Computed values

Compound; Case; Theory; Remark; Result
an isolated pair of neutral S and Kr atoms; lowest electronic state found, relative to the separate atoms; scalar-relativistic PBE0; not checked against measurements; "pair interaction energy at an interatomic distance of 1.8 Å 3.596 eV; pair interaction energy at an interatomic distance of 2 Å 1.680 eV; pair interaction energy at an interatomic distance of 2.2 Å 1.096 eV; pair interaction energy at an interatomic distance of 2.4 Å 0.960 eV; pair interaction energy at an interatomic distance of 2.6 Å 0.466 eV; pair interaction energy at an interatomic distance of 2.8 Å 0.218 eV"
isolated neutral O–Au diatomic system; lowest electronic state found, relative to the separate atoms; scalar-relativistic Hartree-Fock; not checked against measurements; "pair interaction energy at an interatomic distance of 1.1 Å 38.75 eV; pair interaction energy at an interatomic distance of 1.2 Å 23.13 eV; pair interaction energy at an interatomic distance of 1.3 Å 13.55 eV; pair interaction energy at an interatomic distance of 1.4 Å 7.775 eV; pair interaction energy at an interatomic distance of 1.5 Å 4.317 eV; pair interaction energy at an interatomic distance of 1.6 Å 2.247 eV"
isolated neutral Ga–Ru diatomic system; lowest electronic state found, relative to the separate atoms; scalar-relativistic MP2; "not checked against measurements; less sure, as one determinant describes the pair poorly"; pair interaction energy at an interatomic distance of 1.2 Å 56.62 eV
an isolated pair of neutral Be and Cl atoms; lowest electronic state found, relative to the separate atoms; scalar-relativistic CCSD(T); not checked against measurements; "pair interaction energy at an interatomic distance of 0.7 Å 84.42 eV; pair interaction energy at an interatomic distance of 0.8 Å 56.55 eV; pair interaction energy at an interatomic distance of 0.9 Å 36.75 eV; pair interaction energy at an interatomic distance of 1 Å 22.42 eV; pair interaction energy at an interatomic distance of 1.1 Å 12.50 eV; pair interaction energy at an interatomic distance of 1.2 Å 5.916 eV"
isolated neutral In–Cs diatomic system; lowest electronic state found, relative to the separate atoms; scalar-relativistic LDA; not checked against measurements; "pair interaction energy at an interatomic distance of 1.4 Å 61.51 eV; pair interaction energy at an interatomic distance of 1.5 Å 43.05 eV; pair interaction energy at an interatomic distance of 1.6 Å 30.31 eV; pair interaction energy at an interatomic distance of 1.8 Å 15.07 eV; pair interaction energy at an interatomic distance of 2 Å 7.385 eV; pair interaction energy at an interatomic distance of 2.2 Å 3.418 eV"
an isolated pair of neutral Co and Ag atoms; lowest electronic state found, relative to the separate atoms; scalar-relativistic PBE0; not checked against measurements; "pair interaction energy at an interatomic distance of 0.7 Å 575.9 eV; pair interaction energy at an interatomic distance of 0.8 Å 338.1 eV; pair interaction energy at an interatomic distance of 0.9 Å 208.6 eV; pair interaction energy at an interatomic distance of 1 Å 132.4 eV; pair interaction energy at an interatomic distance of 1.1 Å 84.95 eV; pair interaction energy at an interatomic distance of 1.2 Å 54.65 eV"
isolated neutral V–Hg diatomic system; lowest electronic state found, relative to the separate atoms; scalar-relativistic Hartree-Fock; not checked against measurements; "pair interaction energy at an interatomic distance of 0.7 Å 753.1 eV; pair interaction energy at an interatomic distance of 0.8 Å 444.1 eV; pair interaction energy at an interatomic distance of 0.9 Å 273.8 eV; pair interaction energy at an interatomic distance of 1 Å 174.9 eV; pair interaction energy at an interatomic distance of 1.1 Å 114.7 eV; pair interaction energy at an interatomic distance of 1.2 Å 77.21 eV"
isolated neutral Br–Bi diatomic system; lowest electronic state found, relative to the separate atoms; scalar-relativistic ωB97M-V; "not checked against measurements; lacks spin-orbit coupling, which matters here"; "pair interaction energy at an interatomic distance of 1.1 Å 171.2 eV; pair interaction energy at an interatomic distance of 1.2 Å 113.4 eV; pair interaction energy at an interatomic distance of 1.3 Å 75.99 eV; pair interaction energy at an interatomic distance of 1.4 Å 50.97 eV; pair interaction energy at an interatomic distance of 1.5 Å 33.87 eV; pair interaction energy at an interatomic distance of 1.6 Å 22.04 eV"
isolated neutral Hg–Bi diatomic system; lowest electronic state found, relative to the separate atoms; scalar-relativistic LDA; "not checked against measurements; lacks spin-orbit coupling, which matters here"; "pair interaction energy at an interatomic distance of 1.2 Å 175.9 eV; pair interaction energy at an interatomic distance of 1.3 Å 114.8 eV; pair interaction energy at an interatomic distance of 1.4 Å 74.43 eV; pair interaction energy at an interatomic distance of 1.5 Å 48.30 eV; pair interaction energy at an interatomic distance of 1.6 Å 31.26 eV; pair interaction energy at an interatomic distance of 1.8 Å 12.78 eV"
isolated neutral Ni–As diatomic system; lowest electronic state found, relative to the separate atoms; scalar-relativistic ωB97M-V; not checked against measurements; pair interaction energy at an interatomic distance of 2 Å -1.766 eV
isolated neutral Si–In diatomic system; lowest electronic state found, relative to the separate atoms; scalar-relativistic Hartree-Fock; not checked against measurements; "pair interaction energy at an interatomic distance of 0.25 Å 7432.6 eV; pair interaction energy at an interatomic distance of 0.3 Å 4944.9 eV; pair interaction energy at an interatomic distance of 0.35 Å 3445.0 eV; pair interaction energy at an interatomic distance of 0.4 Å 2426.6 eV; pair interaction energy at an interatomic distance of 0.45 Å 1744.3 eV; pair interaction energy at an interatomic distance of 0.5 Å 1287.0 eV"
isolated neutral Ba–Au diatomic system; lowest electronic state found, relative to the separate atoms; scalar-relativistic CCSD(T); not checked against measurements; "pair interaction energy at an interatomic distance of 1 Å 357.9 eV; pair interaction energy at an interatomic distance of 1.1 Å 226.1 eV; pair interaction energy at an interatomic distance of 1.2 Å 144.4 eV; pair interaction energy at an interatomic distance of 1.3 Å 93.20 eV; pair interaction energy at an interatomic distance of 1.4 Å 60.54 eV; pair interaction energy at an interatomic distance of 1.5 Å 39.38 eV"
isolated neutral Ne–Pb diatomic system; lowest electronic state found, relative to the separate atoms; scalar-relativistic LDA; not checked against measurements; "pair interaction energy at an interatomic distance of 0.6 Å 705.4 eV; pair interaction energy at an interatomic distance of 0.7 Å 415.7 eV; pair interaction energy at an interatomic distance of 0.8 Å 257.2 eV"
isolated neutral Si–Zr diatomic system; lowest electronic state found, relative to the separate atoms; scalar-relativistic LDA; not checked against measurements; "pair interaction energy at an interatomic distance of 1.8 Å -0.877 eV; pair interaction energy at an interatomic distance of 2 Å -3.253 eV; pair interaction energy at an interatomic distance of 2.2 Å -3.972 eV"
isolated neutral Ga–W diatomic system; lowest electronic state found, relative to the separate atoms; scalar-relativistic CCSD(T); "not checked against measurements; lacks spin-orbit coupling, which matters here; less sure, as one determinant describes the pair poorly"; pair interaction energy at an interatomic distance of 1.6 Å 11.42 eV
isolated neutral La–Ir diatomic system; lowest electronic state found, relative to the separate atoms; scalar-relativistic r²SCAN; "not checked against measurements; r2SCAN's free La atom has a configuration that isn't the lowest in ωB97M-V; lacks spin-orbit coupling, which matters here"; "pair interaction energy at an interatomic distance of 1.1 Å 194.2 eV; pair interaction energy at an interatomic distance of 1.2 Å 117.5 eV; pair interaction energy at an interatomic distance of 1.3 Å 70.04 eV; pair interaction energy at an interatomic distance of 1.4 Å 40.26 eV; pair interaction energy at an interatomic distance of 1.5 Å 21.45 eV; pair interaction energy at an interatomic distance of 1.6 Å 9.566 eV"
isolated neutral Cr–Os diatomic system; lowest electronic state found, relative to the separate atoms; scalar-relativistic LDA; "not checked against measurements; lacks spin-orbit coupling, which matters here"; "pair interaction energy at an interatomic distance of 1 Å 124.9 eV; pair interaction energy at an interatomic distance of 1.1 Å 71.39 eV; pair interaction energy at an interatomic distance of 1.2 Å 39.11 eV; pair interaction energy at an interatomic distance of 1.3 Å 19.67 eV; pair interaction energy at an interatomic distance of 1.4 Å 8.142 eV; pair interaction energy at an interatomic distance of 1.5 Å 1.711 eV"
isolated neutral I–Ba diatomic system; lowest electronic state found, relative to the separate atoms; scalar-relativistic ωB97M-V; not checked against measurements; "pair interaction energy at an interatomic distance of 0.35 Å 10475.3 eV; pair interaction energy at an interatomic distance of 0.4 Å 7281.5 eV; pair interaction energy at an interatomic distance of 0.45 Å 5214.9 eV; pair interaction energy at an interatomic distance of 0.5 Å 3812.4 eV; pair interaction energy at an interatomic distance of 0.6 Å 2098.3 eV; pair interaction energy at an interatomic distance of 0.7 Å 1273.2 eV"
isolated neutral H–K diatomic system; lowest electronic state found, relative to the separate atoms; scalar-relativistic ωB97M-V; not checked against measurements; "pair interaction energy at an interatomic distance of 0.05 Å 3924.9 eV; pair interaction energy at an interatomic distance of 0.07 Å 2515.9 eV; pair interaction energy at an interatomic distance of 0.1 Å 1507.7 eV; pair interaction energy at an interatomic distance of 0.125 Å 1068.2 eV; pair interaction energy at an interatomic distance of 0.15 Å 796.4 eV; pair interaction energy at an interatomic distance of 0.2 Å 493.5 eV"
isolated neutral H–C diatomic system; lowest electronic state found, relative to the separate atoms; scalar-relativistic CCSD(T); not checked against measurements; "pair interaction energy at an interatomic distance of 0.6 Å 9.485 eV; pair interaction energy at an interatomic distance of 0.7 Å 2.886 eV; pair interaction energy at an interatomic distance of 0.8 Å -0.655 eV; pair interaction energy at an interatomic distance of 0.9 Å -2.471 eV"
isolated neutral Si–Ir diatomic system; lowest electronic state found, relative to the separate atoms; scalar-relativistic ωB97M-V; not checked against measurements; "pair interaction energy at an interatomic distance of 0.25 Å 10037.4 eV; pair interaction energy at an interatomic distance of 0.3 Å 6411.6 eV; pair interaction energy at an interatomic distance of 0.35 Å 4304.5 eV; pair interaction energy at an interatomic distance of 0.4 Å 2995.8 eV; pair interaction energy at an interatomic distance of 0.45 Å 2127.6 eV; pair interaction energy at an interatomic distance of 0.5 Å 1535.3 eV"
isolated neutral Sr–In diatomic system; lowest electronic state found, relative to the separate atoms; scalar-relativistic MP2; not checked against measurements; "pair interaction energy at an interatomic distance of 0.9 Å 349.8 eV; pair interaction energy at an interatomic distance of 1 Å 222.6 eV; pair interaction energy at an interatomic distance of 1.1 Å 146.9 eV; pair interaction energy at an interatomic distance of 1.2 Å 99.59 eV; pair interaction energy at an interatomic distance of 1.3 Å 68.78 eV; pair interaction energy at an interatomic distance of 1.4 Å 48.11 eV"
isolated neutral Xe–W diatomic system; lowest electronic state found, relative to the separate atoms; scalar-relativistic Hartree-Fock; not checked against measurements; "pair interaction energy at an interatomic distance of 0.9 Å 509.0 eV; pair interaction energy at an interatomic distance of 1 Å 331.0 eV; pair interaction energy at an interatomic distance of 1.1 Å 219.8 eV"
isolated neutral Kr–Pt diatomic system; lowest electronic state found, relative to the separate atoms; scalar-relativistic Hartree-Fock; "not checked against measurements; lacks spin-orbit coupling, which matters here"; "pair interaction energy at an interatomic distance of 1.1 Å 147.5 eV; pair interaction energy at an interatomic distance of 1.2 Å 94.34 eV; pair interaction energy at an interatomic distance of 1.3 Å 61.05 eV; pair interaction energy at an interatomic distance of 1.4 Å 39.77 eV; pair interaction energy at an interatomic distance of 1.5 Å 25.95 eV; pair interaction energy at an interatomic distance of 1.6 Å 16.92 eV"
isolated neutral Ar–Cr diatomic system; lowest electronic state found, relative to the separate atoms; scalar-relativistic Hartree-Fock; not checked against measurements; "pair interaction energy at an interatomic distance of 0.5 Å 885.6 eV; pair interaction energy at an interatomic distance of 0.6 Å 524.2 eV; pair interaction energy at an interatomic distance of 0.7 Å 313.9 eV; pair interaction energy at an interatomic distance of 0.8 Å 189.9 eV; pair interaction energy at an interatomic distance of 0.9 Å 121.6 eV; pair interaction energy at an interatomic distance of 1 Å 82.59 eV"
isolated neutral P–Br diatomic system; lowest electronic state found, relative to the separate atoms; scalar-relativistic MP2; not checked against measurements; "pair interaction energy at an interatomic distance of 1 Å 100.1 eV; pair interaction energy at an interatomic distance of 1.1 Å 66.53 eV; pair interaction energy at an interatomic distance of 1.2 Å 43.01 eV; pair interaction energy at an interatomic distance of 1.3 Å 26.82 eV; pair interaction energy at an interatomic distance of 1.4 Å 15.92 eV; pair interaction energy at an interatomic distance of 1.5 Å 8.709 eV"
isolated neutral Os–Au diatomic system; lowest electronic state found, relative to the separate atoms; scalar-relativistic Hartree-Fock; not checked against measurements; "pair interaction energy at an interatomic distance of 1 Å 326.4 eV; pair interaction energy at an interatomic distance of 1.1 Å 203.1 eV"
isolated neutral Rh–Os diatomic system; lowest electronic state found, relative to the separate atoms; scalar-relativistic ωB97M-V; "not checked against measurements; lacks spin-orbit coupling, which matters here"; "pair interaction energy at an interatomic distance of 1.1 Å 143.3 eV; pair interaction energy at an interatomic distance of 1.2 Å 85.44 eV; pair interaction energy at an interatomic distance of 1.3 Å 50.08 eV; pair interaction energy at an interatomic distance of 1.4 Å 28.56 eV; pair interaction energy at an interatomic distance of 1.5 Å 15.61 eV; pair interaction energy at an interatomic distance of 1.6 Å 7.984 eV"
isolated neutral Sr–Ir diatomic system; lowest electronic state found, relative to the separate atoms; scalar-relativistic PBE0; "not checked against measurements; lacks spin-orbit coupling, which matters here"; "pair interaction energy at an interatomic distance of 1.1 Å 141.3 eV; pair interaction energy at an interatomic distance of 1.2 Å 87.17 eV; pair interaction energy at an interatomic distance of 1.3 Å 53.33 eV; pair interaction energy at an interatomic distance of 1.4 Å 31.92 eV; pair interaction energy at an interatomic distance of 1.5 Å 18.36 eV; pair interaction energy at an interatomic distance of 1.6 Å 9.865 eV"
an isolated pair of neutral Cl and Rb atoms; lowest electronic state found, relative to the separate atoms; scalar-relativistic Hartree-Fock; not checked against measurements; "pair interaction energy at an interatomic distance of 0.5 Å 1228.5 eV; pair interaction energy at an interatomic distance of 0.6 Å 700.3 eV; pair interaction energy at an interatomic distance of 0.7 Å 439.1 eV; pair interaction energy at an interatomic distance of 0.8 Å 291.3 eV; pair interaction energy at an interatomic distance of 0.9 Å 197.6 eV; pair interaction energy at an interatomic distance of 1 Å 134.0 eV"
isolated neutral Ne–Nb diatomic system; lowest electronic state found, relative to the separate atoms; scalar-relativistic CCSD(T); not checked against measurements; "pair interaction energy at an interatomic distance of 2.2 Å 0.346 eV; pair interaction energy at an interatomic distance of 2.4 Å 0.168 eV; pair interaction energy at an interatomic distance of 2.6 Å 0.096 eV"
isolated neutral Rb–Xe diatomic system; lowest electronic state found, relative to the separate atoms; scalar-relativistic CCSD(T); not checked against measurements; "pair interaction energy at an interatomic distance of 0.4 Å 5450.6 eV; pair interaction energy at an interatomic distance of 0.45 Å 3884.1 eV; pair interaction energy at an interatomic distance of 0.5 Å 2874.1 eV; pair interaction energy at an interatomic distance of 0.6 Å 1683.2 eV; pair interaction energy at an interatomic distance of 0.7 Å 1013.3 eV; pair interaction energy at an interatomic distance of 0.8 Å 620.9 eV"